rev-vdW-DF2 gives Ru(CH2CHCHCH)(PhEt) adsorbed on Ru(10-15) (PhEt: ethylbenzene) a minimum Ru-Ru bond length between adsorbate and surface of 2.49 angstrom, a d_min(C–Ru), adsorbate C to surface Ru of 2.10 angstrom, a r_max(C–C), adsorbate-internal bonds of 1.53 angstrom, a length of the longest Ru-C bond within the adsorbed species of 2.17 angstrom and a C–H bond distance in the adsorbate of 1.14 angstrom.